DFT results

Compound & Theory & Remark & Result \\
\hline
CH$_{3}$C(CH)C(CH$_{3}$)CHO* + O* -> CH$_{3}$C(C)C(CH$_{3}$)CHO* + OH* on Ru (10$\bar{1}$5) & harmonic transition-state theory on RPBE//rev-vdW-DF2 & - & log10 of the forward rate constant in s⁻¹ (200 °C, per site at unit coverages) 2.2; log10 of the forward rate constant in s⁻¹ (300 °C, per site at unit coverages) 4.2; log10 of the forward rate constant in s⁻¹ (400 °C, per site at unit coverages) 5.6; log10 of the backward rate constant in s⁻¹ (300 °C, per site at unit coverages) -0.5 \\
RhCl$_{2}$(ads) → RhCl(ads) + Cl(ads) on the Rh(111) surface & harmonic transition-state theory on rev-vdW-DF2 & this method missed its lab check on barriers & log10 of the forward rate constant in s⁻¹ (200 °C) 9.2; log10 of the forward rate constant in s⁻¹ (300 °C) 9.8; log10 of the forward rate constant in s⁻¹ (400 °C) 10.2; log10 of the backward rate constant in s⁻¹ (300 °C, per site at unit coverages) 11.4 \\
the reaction Mo(Cp)* → Mo* + (Cp)* on Mo(111) & harmonic transition-state theory on RPBE//rev-vdW-DF2 & DFT didn't follow the whole path & log10 of the forward rate constant in s⁻¹ (200 °C) -3.2; log10 of the forward rate constant in s⁻¹ (300 °C) -0.5; log10 of the forward rate constant in s⁻¹ (400 °C) 1.4; log10 of the backward rate constant in s⁻¹ (300 °C, per site at unit coverages) 5.7 \\
the reaction SiOCH(CH3)2* → CH3CH(CH3)O* + Si* on Si-terminated C54-TiSi2(111) & harmonic transition-state theory on optB88-vdW//rev-vdW-DF2 & the same calculation in rev-vdW-DF2 missed its lab check on barriers & log10 of the forward rate constant in s⁻¹ (200 °C) 3.4; log10 of the forward rate constant in s⁻¹ (300 °C) 4.9; log10 of the forward rate constant in s⁻¹ (400 °C) 6.0 \\